A Ca-on-Mg substitution in rhombohedral Mg2Ni9Sc [R-3m] (1/6 substitution) was studied in PBEsol, where its substitution energy E_sub equals 0.2 eV.
Within rev-vdW-DF2, Sc2In4Te3S5 [Pm] is found to have a volume of 28 Å^3/atom.
Within HSE06, a neutral Ar interstitial in MgSc2VO6 [P1] (30-atom cell, from the pure elements) is found to have a formation enthalpy of 7.0 eV.
Within SevenNet-0 (machine-learned potential), tetragonal Ir5Nb4V (110) [P4/mmm] (4.0 Å thick layer) is found to have an E_surf of 1.7 J/m².
A Ga-on-Fe substitution in triclinic Cs4FeO3 [P-1] (1/4 substitution) was studied in r2SCAN+rVV10 (remark: doubtful: it includes the strain energy of another functional's geometry), where its substitution energy E_sub equals -0.1 eV.
tetragonal GeLaNPd [P4/nmm] was studied in EV93, where its near-Fermi-level density of states (DOS, window half-width ≈ 0.2 eV) equals 0.418 states/eV per atom.
A neutral vacant Co site (site 2 of 5) in monoclinic Ag2Co5Ni [Cm] (supercell size: 24 atoms, reference: pure elements) was studied in r2SCAN (remark: doubtful: it includes the strain energy of another functional's geometry), where its formation enthalpy equals 1.0 eV.
monoclinic Au5Hf (010) [C2/m] (7.9 Å thick layer) was studied in r2SCAN, where its E_surf equals 1.4 J/m².